Computed values

Crystal, Case, Theory, Remark, Result
"hydroxylated α-Al2O3(0001), with 15.3 bridging OH per nm²", "band of the O-H stretch of OH bonded to two Al (the higher in wavenumber of 2 such; 3 modes per cell) at the reacting site after the step O-H* + O-HfCl3* → (O)2HfCl2* + HCl (earlier: HfCl4 binds at O-H and loses Cl as HCl), 1.4 nm² cell", rev-vdW-DF2, the product may have lower forms, mean length of the bonds involved in the stretch 0.970 angstrom
gaseous Sn(SiCl3)Cl3, name: trichloro(trichlorosilyl)tin, ωB97M-V without VV10//ωB97X-D3(BJ), -, permanent electric dipole moment 2.37 D
InGaZnO₄ in a low-density amorphous state at 5.24 g/cm³, "In atom (neighbours O at 2.04, 2.09, 2.16, 2.21, 2.38 and 2.43 Å; nearest metal Ga at 3.07 Å), pristine, quenched model 7", HSE06 ΔSCF on r2SCAN geometries, not checked against measurements; a learned potential made the glass, In 3d XPS binding energy shift vs. the mean over In atoms in the defect-free film -0.16 eV
amorphous phase of In-Ga-Zn-O with 1:4:1 cation stoichiometry, "O atom (bonded to 1 In and 2 Ga; 2.86 Å from the defect) at interstitial H (charge -1; as H on metal; nearest metals Zn at 1.6 Å, Ga at 1.8 Å, Ga at 2.7 Å, Ga at 3.4 Å and Ga at 3.4 Å)", r2SCAN, such values missed their lab check; a learned potential made the glass; usually not the lowest form at this charge, ¹⁷O quadrupolar coupling constant C_Q 5.68 MHz; quadrupole asymmetry parameter η 0.59
a-Y₂O₃ on a-SiO₂, model's 8 Y atoms bonded to five O in the amorphous Y2O3 in a stack, PBEsol on HSE06 geometries, atoms' shifts narrowly missed their lab check; one small model of the interface, mean initial-state Y 3d BE shift vs. the mean line inside the a-Y₂O₃ 0.08 eV; lowest initial-state shift ΔEB of the Y 3d level relative to its mean in the interior of the amorphous Y₂O₃ -0.63 eV; max. initial-state Y 3d BE shift (vs. mean BE inside the a-Y₂O₃) 0.49 eV
gas-phase reaction TiCl4 + NH3 → TiCl3(NH2) + HCl, -, r2SCAN-D4//PBE0-D3(BJ), not checked against measurements; the barrier from the reactants' complex may be much higher, "Δ‡H (one step, 298 K, from separated reactants) 68.3 kJ/mol"
gas-phase ion-pair formation e⁻ + Hf(NMe2)(OEt) → Hf(NMe2)⁺ + OEt⁻ + e⁻, -, ωB97M-V//ωB97X-D3(BJ), not checked against measurements, 0 K thermochemical threshold energy 9.43 eV
wurtzite AlN, "Ge_N, net magnetization 3 μB (q = +2), 2 μB (q = +1)", HSE06, "such barriers missed their lab check, and real ones can be far lower", "classical thermal barrier for hole capture from the 1D configuration-coordinate model, starting charge state +1 0.44 eV; Marcus barrier height for hole trapping at the defect with charge +1 0.36 eV"
clean (0001) surface of β-Si₃N₄, "intact adsorbed AlMe3, adsorbed at an areal density of 0.67/nm²", r2SCAN on r2SCAN+rVV10 geometries, "the surface is metastable, as it has a lower form; at best metastable, as a reacted form is lower", vacuum level with the adsorbate relative to that of the adsorbate-free surface -1.10 eV
cubic diamond (C), "In_C, q = -1, no scattering by free electrons or holes", PBEsol (partly with r2SCAN force constants) + T-matrix and Boltzmann transport, "the same calculation in r2SCAN missed its lab check on dopants that give free carriers; from a small supercell, whose images affect the defect strongly", defect concentration for a 10% reduction in lattice thermal conductivity at 300 K 1.2e+18 cm^-3; defect concentration for a 50% reduction in lattice thermal conductivity at 300 K 1.8e+19 cm^-3
HBr adsorbed on Al-terminated Al3Ti(110), -, detailed balance with unit sticking on rev-vdW-DF2, this method missed its lab check on binding energies, common logarithm of the desorption rate coefficient k_des in s⁻¹ at 200 °C 11.5; common logarithm of the desorption rate coefficient k_des in s⁻¹ at 300 °C 11.9; common logarithm of the desorption rate coefficient k_des in s⁻¹ at 400 °C 12.2
the gas-phase ligand exchange In(CH3)3 + AlH(CH3)2 → InH(CH3)2 + Al(CH3)3, -, CCSD(T)//ωB97X-D3(BJ), not checked against measurements, H(products) − H(reactants) at 298 K -18.7 kJ/mol
gaseous ZrI2⁻, "doublet, anion of: zirconium diiodide", ωB97X-D3(BJ), a ground state's spin is unsure, "vibrational wavenumber in the harmonic approximation (mode 1 out of 4, lowest first) 33 cm-1; vibrational wavenumber in the harmonic approximation (mode 2 out of 4, lowest first) 35 cm-1; vibrational wavenumber in the harmonic approximation (mode 3 out of 4, lowest first) 140 cm-1; vibrational wavenumber in the harmonic approximation (mode 4 out of 4, lowest first) 246 cm-1"
"aqueous cleavage of the Zn-O bond of Zn(OH)(H2O)2-OSn(OH)3 (a cluster model of an oxide of In, Ga, Zn or Sn, such as IGZO or ITO) by H2O2 (keeping its O-O bond)", "microsolvated by 3 additional H2O, etchant at 1 M, associative route (new group binds the metal first), not the lowest identified", r2SCAN-D4/SMD//B3LYP-D4, "this method missed its lab check; rough, as a constrained structure stands in for a saddle; the metal has fewer neighbors than in many solids, so may react far more easily than its film; the metal may hold too few waters; ωB97M-V's barriers on metals are below measured ones; forms with a further bridge, which can be much lower, were left out", "free energy of activation ΔG_act (25 °C, max. rise from reactants or any prior minimum) 23.6 kJ/mol"
3C-SiC, "S_C, net charge +2 per defect, number density 1 x 10^20/cm^3, scattering by free charge carriers excluded", r2SCAN + T-matrix and Boltzmann transport, this method missed its lab check on dopants that give free carriers; the defect's scattering is probably a little low, average rate of phonon scattering by defects at 2 THz 0.061 ns⁻¹; average rate of phonon scattering by defects at 3 THz 0.36 ns⁻¹; average rate of phonon scattering by defects at 4 THz 1.5 ns⁻¹; average rate of phonon scattering by defects at 6 THz 21 ns⁻¹; average rate of phonon scattering by defects at 8 THz 140 ns⁻¹; average rate of phonon scattering by defects at 12 THz 61 ns⁻¹
Ga₂O₃ (amorphous), "O atom (bonded to 3 Ga; 3.13 Å from the defect) at an O vacancy holding one H (charge -1; as H on metal; the missing O was bonded to 3 Ga; nearest metals Ga at 1.1 Å, Ga at 1.6 Å, Ga at 2.5 Å, Ga at 3.1 Å and Ga at 3.4 Å)", HSE06 on r2SCAN geometries, "such values missed their lab check; a learned potential made the glass; metals trap two of the electrons, and in HSE06 such forms are almost never as stable as charge +1", ¹⁷O quadrupolar coupling constant C_Q 6.32 MHz